Task: estimate the rigid-ion Morse (force field) result for the zirconium titanate (100) surface (Pmma) (5.8 Å thick layer).
Answer: E_surf 1.58 J m-2

Task: estimate the PET-OMat-S (machine-learned potential) result for the CSZr (010) surface (C2/m) (5.4 Å thick layer).
Answer: E_surf 1.05 J m-2

Task: estimate the LDA result for the NiSi₂Ti (100) surface (Pmn2₁) (5.7 Å thick layer).
Answer: E_surf 1.84 J m-2

Q: What does GGA-PBE give for the indium(III) phosphide (110) surface (4.2 Å thick layer) (remark: doubtful: it includes the strain energy of another functional's geometry)?
A: The E_surf is 0.51 J m-2.
Measurements on the (110) surface of InP (F-43m) find a surface energy of 0.86 J/m² ((110) face, fracture surface energy).

Q: What does r²SCAN give for the Ga₂PSb (112̄0) surface (P3m1) (4.1 Å thick layer)?
A: The E_surf is 0.42 J m-2.

Q: What does RPBE give for the Al₅As₄P (100) surface (Imm2) (8.0 Å thick layer) (remark: doubtful: it includes the strain energy of another functional's geometry)?
A: The E_surf is 0.69 J m-2.

Task: estimate the GGA-PBE result for the NiSiV (110) surface (F4̄3m) (5.8 Å thick layer).
Answer: E_surf 1.96 J m-2

Q: What does GGA-PBEsol give for the (010) surface of Al5InN6 (C2/m) (8.9 Å film)?
A: The E_surf is 3.34 J m-2.

Q: What does PET-OMAD-S (machine-learned potential) give for the Mo₆W (110) surface (C2/m) (8.6 Å thick layer)?
A: The E_surf is 3.23 J m-2.

Task: estimate the PET-OMAD-S (machine-learned potential) result for the CdHgSSe (112̄0) surface (R3m) (6.5 Å thick layer).
Answer: E_surf 0.31 J m-2

Task: estimate the PBE+D3(BJ) result for the BeCdSeTe (112̄0) surface (P3m1) (12.5 Å thick layer) (remark: doubtful: it includes the strain energy of another functional's geometry).
Answer: E_surf 0.46 J m-2

Task: estimate the LDA result for the (11-20) surface of Ga2AlSb3 (P3m1) (6.5 Å film).
Answer: E_surf 0.69 J m-2

Task: estimate the GGA-PBE result for the SeSnTi (112̄0) surface (P3m1) (8.4 Å thick layer) (remark: doubtful: it includes the strain energy of another functional's geometry).
Answer: E_surf 0.82 J m-2

Q: What does LDA give for the hafnium germanate (100) surface (I4̄m2) (7.7 Å thick layer) (remark: doubtful: it includes the strain energy of another functional's geometry)?
A: The E_surf is 1.12 J m-2.

Task: estimate the GGA-PBEsol result for the beta-thorium(IV) chloride (110) surface (17.9 Å thick layer).
Answer: E_surf 0.29 J m-2

Q: What does GGA-PBE give for the FeSi-type AlPt (001) surface (9.8 Å thick layer)?
A: The E_surf is 1.40 J m-2.